crystal & case & theory & average nearest-neighbor distance [Å] & distance between the top and bottom atomic planes of the slab [Å] & minimum distance between any two atoms [Å] \\
\hline
hcp Cu (11-20) surface & 6.4 Å film & DFT (PBE) & 2.488 & 4.962 & 2.481 \\
vacancy-ordered double perovskite Cs2HfCl6 (1 1 1) surface & 11.9 Å film & DFT (PBEsol) & 2.699 & 8.833 & 2.436 \\